Calculated properties

compound  space group  system  theory  remark  E_form [eV]
hexagonal Ca2Cu2AsSb  P-6m2  neutral H interstitial, pure-element reservoirs, 24-atom supercell  HSE06  doubtful: it includes the strain energy of another functional's geometry  0.67
Ge7Si9  Cm  neutral Si vacancy (site 7 of 9), 48-atom cell, Ge-rich  LAK  doubtful: it includes the strain energy of another functional's geometry  4.26
rhombohedral ZnSe  R3m  neutral vacant Zn site (site 2 of 4), 32-atom host supercell, Se-rich regime  PBEsol  -  1.80
hexagonal MnNi6Zn  P-6m2  neutral O interstitial, pure-element reservoirs, 24-atom supercell  HSE06  doubtful: it includes the strain energy of another functional's geometry  0.12
tetragonal Sr2TaNbO6  P4/mmm  neutral Nb-on-Ta antisite, pure-element reservoirs, 40-atom supercell  AM05  doubtful: it includes the strain energy of another functional's geometry  0.60
AgTlVF6  F-43m  neutral V vacancy, 36-atom cell, from the pure elements  r²SCAN  -  9.04
monoclinic Hf2Sn2S5Te3  Cm  neutral vacant Te site (4-fold site), pure-element reservoirs, 36-atom supercell  PBEsol  -  0.53
Sc3InO  Pm-3m  neutral In vacancy, 35-atom cell, from the pure elements  MACE-MPA-0 (machine-learned potential)  -  3.27